First-principles data

| formula | symmetry | system | theory | remark | surface energy [J/m^2] | observed |
|---|---|---|---|---|---|---|
| SC16 gallium arsenide(110) slab | - | 4.9 Å thin film | PET-OMAD-S+D3(BJ) (machine-learned potential) | doubtful: the cells may differ in a second way, such as a distortion that only some of them made, so their differences needn't come from the stated change | 0.9 | GaAs (zinc-blende, F-43m): surface energy 0.86 J/m² ((110) face) |
| aragonite-type strontium carbonate(001) slab | - | 4.3 Å thin film | MACE-MPA-0 (machine-learned potential) | - | 0.6 | - |
| PtNi2Al3(010) slab | Cmmm | 18.5 Å thin film | DFT-PBE | doubtful: it includes the strain energy of another functional's geometry | 1.5 | - |
| rutile-type ZrO2 | P42/mnm | (001) surface, 8.1 Å film | DFT-PBE | - | 1.8 | ZrO2 (amorphous): mean surface energy 0.7 J/m² (surface enthalpy, derived from experimental data) |
| CoNi2Al2 | Imm2 | (010) surface, 7.0 Å film | EAM (force field) | - | 2.4 | - |
| CdZn2O3(010) slab | Imm2 | 15.3 Å thin film | SevenNet-0 (machine-learned potential) | - | 0.8 | - |
| NbReSi4 | C2/m | (100) surface, 11.9 Å film | DFT-PBE | - | 1.9 | - |
| alpha-quartz silica(0001) slab | - | 9.2 Å thin film | BLYP | doubtful: it includes the strain energy of another functional's geometry | 2.1 | SiO2 (quartz, P3121): mean surface energy 0.78 J/m² (powder) |
| ω-titanium(11-20) slab | - | 11.3 Å thin film | PW91 | - | 2.2 | Ti (phase not stated): mean surface energy 1.7 J/m² (high temperature, printed temperature unit doubtful) |
| β-magnesium silicide(110) slab | - | 8.9 Å thin film | RPBE | doubtful: it includes the strain energy of another functional's geometry | 0.7 | - |
| PtNiSi2 | P4mm | (110) surface, 4.6 Å film | DFT (LDA) | doubtful: it includes the strain energy of another functional's geometry | 1.1 | - |
| monoclinic GaAlO3(001) slab | C2/m | 16.5 Å thin film | PET-OMAD-S (machine-learned potential) | - | 2.1 | - |